DFT results

[r2SCAN+rVV10] cubic Au(111)/hexagonal Li3As(0001): shortest nearest-neighbor distance across the interface = 2.49 angstrom, dipole potential step across the interface = 2.59 eV